We ran r²SCAN on an O atom (bonded to 1 In, 1 Ga and 1 Zn; to 2 In, 1 Ga and 1 Zn without the defect; 3.72 Å from the defect) at an O vacancy (charge +2; the missing O was bonded to 1 In and 2 Ga; nearest metals Ga at 1.9 Å, Ga at 2.0 Å, In at 2.4 Å, Ga at 3.3 Å and Ga at 3.5 Å) in a-InGaZnO$_4$ at a low density of 4.75 g/cm³ (remark: not checked against measurements; a learned potential made the glass; without the cell's charged background, about 0.2 eV higher per unit of positive charge; with the core hole its sign may differ) and found that its initial-state O 1s core-level binding energy shift relative to the O average in the defect-free film is 0.60 eV and its change in the atom's initial-state O 1s binding energy on introducing the defect is 0.50 eV.